intermediate in the aqueous oxidation of the Ge-Ge bond of GeH(OH)2-GeH3 (a cluster model of germanium) by ClO⁻, 3 further explicit waters, etchant at 1 mol/L, multistep oxidation; at this point: adduct; B3LYP-D4/C-PCM; Ge-Ge bond distance (bond to the leaving group) 2.454 Å